Ir(cyclo[CH2CHCHCHCHCH])(MeCp) adsorbed on Ir(211); rev-vdW-DF2 (remark: a pose with a barely broken bond is lower; some starts fell apart, so it may be short-lived); shortest bond from adsorbate Ir to surface Ir: 2.60 Å; shortest bond from adsorbate C to surface Ir: 2.14 Å; longest C-C bond length within the adsorbate: 1.54 Å; longest Ir-C bond length within the adsorbate: 2.26 Å